{"formula": "antipolar Pbca phase of Hf0.5Zr0.5O2 with Al and P substituted on 6.25% and 6.25% of the cation sites, respectively", "case": "σ = 0, single SQS configuration, Hf14Zr14Al2P2O64", "xc": "r2SCAN", "remark": "not checked against measurements", "minimum pseudocubic lattice parameter [Å]": 5.035, "intermediate pseudocubic lattice parameter [Å]": 5.088, "long-axis lattice parameter of the pseudocubic cell [Å]": 5.181}
{"formula": "tetragonal P42/nmc ZrO2 co-doped with Sc on 6.25% of cation sites and H on 3.12% of anion sites", "case": "σ = 0, single SQS configuration, Zr30Sc2O62H2", "xc": "LDA", "remark": "not checked against measurements", "minimum pseudocubic lattice parameter [Å]": 5.025, "intermediate pseudocubic lattice parameter [Å]": 5.025, "long-axis lattice parameter of the pseudocubic cell [Å]": 5.096}
{"formula": "antipolar Pbca phase of Hf0.5Zr0.5O2 with Al and V substituted on 9.38% and 9.38% of the cation sites, respectively", "case": "σ = 0, single SQS configuration, Hf13Zr13Al3V3O64", "xc": "r2SCAN", "remark": "not checked against measurements", "minimum pseudocubic lattice parameter [Å]": 4.972, "intermediate pseudocubic lattice parameter [Å]": 5.071, "long-axis lattice parameter of the pseudocubic cell [Å]": 5.202}
{"formula": "tetragonal P42/nmc Hf0.5Zr0.5O2 co-doped with Y on 12.5% of cation sites and F on 6.25% of anion sites", "case": "σ = 0, single SQS configuration, Hf14Zr14Y4O60F4", "xc": "HSE06", "remark": "not checked against measurements; the tetragonal cell is distorted, and is tetragonal only on average", "minimum pseudocubic lattice parameter [Å]": 5.108, "intermediate pseudocubic lattice parameter [Å]": 5.142, "long-axis lattice parameter of the pseudocubic cell [Å]": 5.263}
{"formula": "tetragonal P42/nmc phase of ZrO2 with Sr on 3.12% of the cation sublattice, 1.56% of O sites vacant for charge compensation and a further 3.12% vacant without compensation", "case": "σ = 0, single SQS configuration, Zr31SrO61", "xc": "PBEsol", "remark": "not checked against measurements; the tetragonal cell is distorted, and is tetragonal only on average; the atoms moved further after the cell was relaxed, which leaves some stress", "minimum pseudocubic lattice parameter [Å]": 5.085, "intermediate pseudocubic lattice parameter [Å]": 5.090, "long-axis lattice parameter of the pseudocubic cell [Å]": 5.163}
{"formula": "tetragonal P42/nmc HfO2 co-doped with Al on 6.25% of cation sites and H on 3.12% of anion sites", "case": "σ = 0, single SQS configuration, Hf30Al2O62H2", "xc": "r2SCAN", "remark": "not checked against measurements; the tetragonal cell has distorted in this method", "minimum pseudocubic lattice parameter [Å]": 5.042, "intermediate pseudocubic lattice parameter [Å]": 5.057, "long-axis lattice parameter of the pseudocubic cell [Å]": 5.210}
{"formula": "monoclinic (P21/c) Hf0.5Zr0.5O2 with Ti on 12.5% of the cation sites", "case": "clamped to the polar phase's (111) plane at -2% biaxial strain, in its own lowest orientation, one quasi-random Hf14Zr14Ti4O64 cell", "xc": "r2SCAN", "remark": "not checked against measurements; the monoclinic phase is strongly distorted", "minimum pseudocubic lattice parameter [Å]": 5.030, "intermediate pseudocubic lattice parameter [Å]": 5.133, "long-axis lattice parameter of the pseudocubic cell [Å]": 5.352}
{"formula": "antipolar orthorhombic (Pbca) HfO2 with Gd on 6.25% of the cation sites and compensating vacancies on 1.56% of the O sites", "case": "clamped to the polar phase's (001) plane at -1% biaxial strain, in its own lowest orientation, one quasi-random Hf30Gd2O63 cell", "xc": "PBEsol", "remark": "not checked against measurements", "minimum pseudocubic lattice parameter [Å]": 4.986, "intermediate pseudocubic lattice parameter [Å]": 5.103, "long-axis lattice parameter of the pseudocubic cell [Å]": 5.194}